DFT results

compound, space group, method, wavenumber of the lowest-lying optical phonon at the Brillouin zone centre (negative if imaginary) [1/cm]
BiSbN₂F₂, "C2/c, no. 15", PET-MAD-S 1.6+D3(BJ) (machine-learned potential), 93.80
In2GaSb2Bi, Imm2, PBEsol, 28.99